hafnium molybdenum titanium nitride Hf₂MoTiN₂ (Amm2) / OFR2 / formation energy from the elements -1.21 eV per atom
Ag₂GeTe₂S (Cmc2₁) / MACE-MPA-0 (machine-learned potential) / lowest optical-branch frequency at the BZ center (negative for an imaginary mode) 24.83 cm⁻¹